Computed values

1. K2CN2 in I4/mmm: DFT-HSE06 calculated band gap 3.22 eV
2. Cd3S2Se in P63mc, pressure: 2 GPa: DFT-r2SCAN calculated smallest direct gap 1.318 eV
3. Ni5Cu7 in Cmmm: DFT-PBEsol calculated band gap 0.00 eV
4. MnNi in Cmmm: PET-OMat-S (machine-learned potential) shear modulus (Hill average) 81.31 GPa, Young's modulus (Hill average) 210.2 GPa, Poisson's ratio (Hill average) 0.292, longitudinal speed of sound in a polycrystal 5.796 km/s, transverse speed of sound in a polycrystal 3.140 km/s, elastic Debye temperature 463.0 K; vs experiment: MnNi (L1_0, P4/mmm): Debye temperature 422 K (calorimetric, low-temperature specific heat)
5. LiGeBiSe3 in Cm: DFT-r2SCAN energy of formation -0.57 eV/atom
6. Zr2PtNi3In2 in P-4m2: vdW-DF3-opt1 calculated band gap 0.00 eV
7. TaNb5Mo6 in Immm: SevenNet-0 (machine-learned potential) energy of formation -0.24 eV/atom
8. Nb2AsP in Cm, +3% uniaxial strain along [001]: DFT-r2SCAN lattice constant a 12.04 Å, lattice constant b 3.366 Å, lattice constant c 10.47 Å, density 7.159 g/cm³, mean distance to the nearest neighbour 2.571 Å, shortest distance from As to its first shell of neighbours 2.603 Å
9. V5Se4 in I4/m: PBEsol+DMFT largest lasting moment of a d shell in the paramagnet 0.395 μB, largest instantaneous moment of a d shell 1.941 μB, mass enhancement of the quasiparticles 1.419
10. ordered BCl1.5I1.5 in P-6, pressure: 0.5 GPa: rev-vdW-DF2 calculated band gap 2.46 eV
11. Hf2PdS6 in P-1: HSE06+D3 calculated band gap 1.59 eV
12. ordered Mg0.4Cd0.6S0.8Se0.2 in Imm2, at the lattice parameters of Mg2Zn3S4Se: DFT-PBEsol calculated band gap 1.99 eV
13. Mg2Cd3AgCu2 in C222: rSCAN density of states within about 0.2 eV of the Fermi level 0.218 states/eV per atom
14. Mg5NiIn in P4/mmm, (001) in-plane biaxial strain of +1.5%: DFT-r2SCAN density of states within about 0.2 eV of the Fermi level 0.378 states/eV per atom, mean in-plane stress, positive in tension 1.103 GPa
15. WAlSe4 in C2/m: DFT-PBEsol reflectance at 589 nm 41.04 %, extinction coefficient at 589 nm 2.049, refractive index at 193 nm 1.839, extinction coefficient at 193 nm 2.320
16. CaOF in C2/m, +3.6% (001) biaxial strain, out-of-plane dimension fixed: DFT-PBEsol mean in-plane stress, positive in tension 6.460 GPa
17. PtCoAl in P63/mmc: RPA@PBEsol (remark: doubtful: it includes the strain energy of another functional's geometry) energy relative to the C2/m structure 159.6 meV/atom
18. ordered Hf0.25Zr0.75S0.75Se1.25 in Cm, pressure: 4 GPa: rev-vdW-DF2 volume 22.0 Å³/atom
19. CrFeIr2 in Pmmm, +3% (001) biaxial strain, out-of-plane dimension fixed: DFT-HSE06 density of states within about 0.2 eV of the Fermi level 0.449 states/eV per atom, spin polarisation near the Fermi level -27.84 %
20. C4H4Cl2HgN2O in P21/c, at 1.5 GPa: r2SCAN+D3(BJ) mean electron mass 1.81 m_e
21. Co3Pt5 in P4/mmm: DFT-PBEsol (remark: doubtful) lattice constant c 14.89 Å
22. Cr2BiTe6 in P-31m: PBEsol+DMFT largest lasting moment of a d shell in the paramagnet 3.097 μB, largest instantaneous moment of a d shell 3.376 μB
23. MnCr4Ir4 in Imm2: DFT-PBEsol (remark: not the ground state) density of states within about 0.2 eV of the Fermi level 1.180 states/eV per atom, spin polarisation near the Fermi level -5.07 %, largest spin moment on one atom 1.711 μB
24. ordered SrCd0.5Zn0.5OS in P3m1: HSEsol bulk modulus 70 GPa